With DFT-PBEsol, we obtain for the (100) surface of PtNiGe in I-4m2 (5.8 Å film) (remark: doubtful) a DOS near EF (about ±0.2 eV) of 0.381 states/eV per atom.
Calculations on Pt2CoNi5 in Immm with DFT-PBEsol yield an average distance between Co and its 12 nearest neighbours of 2.554 Å.
With DFT-PBEsol, we obtain for Se-site I in Na3AsSe3 in P213 (site fraction 1/12) a unit-cell parameter a of 8.887 Å, a mean distance between the dopant and the closest atom of 3.026 Å and a relative change in volume per atom of 2.491 %.
With DFT (LDA), we obtain for a neutral Ti-on-Mo antisite in TiMoS2Te2 in P3m1 (24-atom cell) a DOS near EF (about ±0.4 eV) of 0.662 states/eV per atom.
With DFT-PBEsol, we obtain for ordered Si2.5Ge1.5C in I-4m2 a unit-cell parameter a of 3.579 Å, a length of lattice vector c of 25.14 Å, a volumetric mass density of 3.944 g/cc, an average nearest-neighbor distance ⟨dNN⟩ of 2.162 Å and a separation of the closest pair of atoms of 1.998 Å.
Calculations on the (110) surface of Cu in Fm-3m (19.3 Å film) with DFT-PBE yield a DOS near EF (about ±0.2 eV) of 0.325 states/eV per atom.
Calculations on zinc-blende AlP in F-43m with CHGNet 0.3.0 (machine-learned potential) yield a polycrystalline P-wave velocity of 6.708 km/s, a transverse sound velocity vt of the polycrystalline aggregate of 1.785 km/s and a Debye characteristic temperature from elastic data of 220.1 K. Experiment gives AlP (F-43m) a Debye temperature of 687 K (300 K).
With LDA (VWN), we obtain for LiF in Fm-3m a calculated energy band gap of 9.08 eV. Experiment gives it a band gap of 13.6 eV (direct, at zone centre).
With revPBE, we obtain for a (11-20)-oriented SnSi2Ge3 surface in P3m1 (H-terminated 6.1 Å slab) (remark: doubtful: it includes the strain energy of another functional's geometry) a surface energy referenced to the bulk and molecular H2 of 0.113 J/m².
With DFT (LDA), we obtain for neutral H at an interstitial site in tetragonal zinc orthotitanate (relative to the pure elements, supercell of 28 atoms) (remark: doubtful: it includes the strain energy of another functional's geometry) an E_f of 0.78 eV.
With HSE06@PBE, we obtain for a (010)-oriented ordered Hf0.5Zr0.5O2 surface in P21/m (t_film = 7.1 Å) an E_vac − E_VBM of 7.01 eV.
With PET-OMat-S (machine-learned potential), we obtain for a neutral H interstitial in CuInSe2 in P3m1 (36-atom cell, from the pure elements) an E_f of 0.66 eV.